DFT results

According to DFT-r2SCAN, Sr<sub>2</sub>Au<sub>6</sub>Sn intermetallic (Fm-3m) has an energy of formation of -0.56 eV/atom.